Simulation summary

r2SCAN on r2SCAN+rVV10 geometries gives a surface N atom (bonded to H and 2 Si; donating an H bond to N; 1.7 Å below the adsorbate-free surface's top heavy atom) beside reacted CF3COOH (split into C2F3O2 (on Si) and H (on N)) on amorphous Si3N4 (NH2: 4.3 nm⁻², NH: 4.3 nm⁻²) (adsorption density 0.86 nm⁻²) (remark: one small patch, and a learned potential made the glass; the surface is metastable, as it has a lower form; other products may be lower) a Bader charge on N in the ground state of -2.04 e and an atoms-in-molecules (AIM) charge on N with the core vacancy present and its charge counted of -1.59 e.